Calculated properties

Compound & Symmetry & Case & Method & Remark & Result \\
\hline
Ba2 O6 Sc1 Ta1 & No. 38 & ε_[010] = -0.5%, uniaxial & PBE & doubtful & mean electron effective mass 0.72 m_e \\
B2 Co1 Ru1 & No. 11 & - & MACE-MPA-0 (machine-learned potential) & - & formation energy -0.24 eV/atom \\
O6 Sr2 Ti1 Zr1 & No. 123 & - & PBEsol & - & density 5.228 g/cm³; mean distance to the nearest neighbour 2.134 Å; lattice constant a 4.036 Å; lattice constant c 8.002 Å; mean distance from the Zr site to its 6 nearest neighbours 2.043 Å \\
Ge1 Sn1 Te2 & No. 227 & - & r2SCAN & - & volume 29.4 Å³/atom \\
Hg1 S1 Se1 Zn1 & No. 25 & - & PBE & without LO-TO splitting & highest zone-center phonon frequency 248 cm-1 \\
Ge1 Si10 Sn1 & No. 8 & - & PBEsol & doubtful: the gap is so narrow that the bands may be inverted & hole mass (harmonic mean over directions) 0.196 m_e \\
germanium diselenide & No. 164 & - & rVV10 & - & volume 23.5 Å³/atom \\
C2 N2 Nb1 Ta7 & No. 6 & (010) biaxial strain, ε = -2.4% & r2SCAN & - & volume 13.2 Å³/atom \\